Simulation summary

rev-vdW-DF2//r2SCAN+rVV10 predicts that MoO2Cl2 adsorbed on a full inhibitor layer of (dimethylamino)trimethylsilane (bound by SiMe3(NMe2) → SiC5H14N* + ½ H2; 2.0 per nm²) on bare (111) face of rhodium (cell footprint 0.99 nm²) (remark: not checked against measurements; its electronic state is in doubt; r2SCAN+rVV10's magnetism here may be an artefact) has a molecular adsorption energy (negative if bound) of -1.66 eV.
r2SCAN+rVV10 predicts that the reaction Hf(NMe2)4 → Hf(NMe2)3* + NMe2* (Hf(NMe2)4 = tetrakis(dimethylamido)hafnium) at a full inhibitor layer of (dimethylamino)trimethylsilane (bound by SiMe3(NMe2) → SiC3H9* + C2H6N*; 1.2 per nm²) on W(110) with a (2×1) overlayer of 0.5 ML O in threefold hollow sites (cell footprint 1.70 nm²) (remark: not checked against measurements) has an energy change of reaction from isolated reactants to adsorbed products of -0.75 eV.
HSE06-D3(BJ)//r2SCAN+rVV10 predicts that H2 adsorbed on amorphous Al2O3 with 7.2 OH per nm², carrying the product of O-H* + Ru(EtCp)(dmpd) → O-Ru(EtCp)* + Hdmpd (1.11 nm² cell) (remark: not checked against measurements; a bond of the adsorbed molecule is much longer than in the gas; one patch of a glass that a learned potential made; the slab has a lower form) has a molecular adsorption energy (negative if bound) of -0.19 eV.
transition-state theory on ωB97M-V//r2SCAN+rVV10 predicts that bis(ethylcyclopentadienyl)ruthenium adsorbed on Si0.5Ge0.5(100) surface in which each Si–Ge dimer has OH on Si and H on Ge, with the OH alternating between the two sides of the row (cell footprint 1.22 nm²) (remark: not checked against measurements; one random arrangement of the alloy) has an Arrhenius activation energy of molecular desorption at 250 °C of 0.93 eV, a base-10 logarithm of the rate constant for desorption of the intact molecule in s⁻¹ at 150 °C of 6.3, a base-10 logarithm of the rate constant for desorption of the intact molecule in s⁻¹ at 250 °C of 8.5, a base-10 logarithm of the rate constant for desorption of the intact molecule in s⁻¹ at 350 °C of 9.9 and a base-10 logarithm of the rate constant for desorption of the intact molecule in s⁻¹ at 450 °C of 10.9.
HSE06-D3(BJ)//r2SCAN+rVV10 gives Mo(CO)6 adsorbed on bare amorphous HfO2 (1.19 nm² cell) (remark: not checked against measurements; one patch of a glass that a learned potential made) a molecular adsorption energy (negative if bound) of -1.21 eV.
transition-state theory on r2SCAN+rVV10 predicts that the reaction Ru(tmm)(CO)3 → C7H5O3Ru* + H* (by C-H scission, on the surface's metal atoms; Ru(tmm)(CO)3 = tricarbonyl(trimethylenemethane)ruthenium) on bare tetragonal W2N(001), β-Mo2N-type (1.46 nm² surface unit cell, gas-phase pressure of 10 Pa) (remark: this method missed its lab check on sticking probabilities; assumes that the H is carried off; its electronic state is in doubt; the adsorbed molecule has a nearly broken bond; the slab has a lower form) has a base-10 logarithm of the per-site net rate in s⁻¹ at 150 °C, assuming no competing reactions of 4.2, a base-10 logarithm of the per-site net rate in s⁻¹ at 250 °C, assuming no competing reactions of 4.2, a base-10 logarithm of the per-site net rate in s⁻¹ at 350 °C, assuming no competing reactions of 4.1 and a base-10 logarithm of the per-site net rate in s⁻¹ at 450 °C, assuming no competing reactions of 4.1.
r2SCAN+rVV10 gives TiI4 adsorbed on a full inhibitor layer of aniline (bound by aniline → C6H6N* + ½ H2; 5.4 per nm²), less one molecule per cell, on bare (111) face of copper (cell footprint 1.48 nm²) (remark: not checked against measurements) a molecular adsorption energy (negative if bound) of -0.47 eV.
r2SCAN+rVV10 predicts that the reaction [C6H6N]* + InCp → C5H5* + [C6H6N]In (InCp = (cyclopentadienyl)indium) at a full inhibitor layer of aniline (bound by aniline → C6H6N* + ½ H2; 4.5 per nm²) on bare TiN(100) (1.78 nm² cell) (remark: not checked against measurements; from a constrained structure, not a true saddle; its electronic state is in doubt) has an Ea from the adsorbed state of 4.00 eV.
r2SCAN+rVV10 gives tetrakis(tert-butoxo)hafnium adsorbed on a-Si3N4 with 4.3 F/nm² and 4.3 NH/nm² (cell footprint 1.16 nm²) (remark: crowded by its periodic images; one patch of a glass that a learned potential made; the slab has a lower form) a minimum O(molecule)–H(surface) distance of 2.09 Å and a q_Bader of the adsorbed molecule of 0.05 e.
r2SCAN+rVV10 gives the reaction HfCl4 → HfCl3* + Cl* at a full inhibitor layer of butanethiol (bound by BuSH → C4H9S* + H*; 3.6 per nm²), less one molecule per cell, on bare CoSi2(111) slab with a Si-Co-Si top trilayer (cell footprint 1.10 nm²) (remark: not checked against measurements) an energy change of reaction from isolated reactants to adsorbed products of -0.98 eV.
transition-state theory on optB88-vdW//r2SCAN+rVV10 predicts that the reaction O-H* + Ru(EtCp)2 → O-Ru(EtCp)* + EtCpH (Ru(EtCp)2 = bis(ethylcyclopentadienyl)ruthenium) at a full inhibitor layer of (dimethylamino)trimethylsilane (bound by SiMe3(NMe2) + H* → SiC3H9* + C2H7N; 2.8 per nm²), less one molecule per cell, on wurtzite CoO(0001) with 5.7 bridging OH per nm² (a model of native cobalt oxide) (1.40 nm² surface unit cell, gas-phase pressure of 10 Pa) (remark: not checked against measurements; this method nearly closes the oxide's gap; with estimated vibrations) has a log k (base 10, k in s⁻¹) for the surface reaction from the adsorbed state at 250 °C of -10.1.
r2SCAN+rVV10 predicts that the reaction Ru(tmm)(CO)3 → C7H5O3Ru* + H* (by C-H scission; Ru(tmm)(CO)3 = tricarbonyl(trimethylenemethane)ruthenium) at a full inhibitor layer of 1,3-diisopropylimidazol-2-ylidene (bound by IiPr → C9H15N2* + ½ H2; 1.9 per nm²) on bare (0001) face of ruthenium (cell footprint 1.57 nm²) (remark: not checked against measurements; the inhibitors move aside, over an unknown barrier) has an apparent activation energy relative to the separated reactants of 0.42 eV, an Ea from the adsorbed state of 0.90 eV, a ΔETS, inhibited minus uninhibited surface, each at its best site of 4.05 eV and an energy change of reaction from isolated reactants to adsorbed products of -0.26 eV.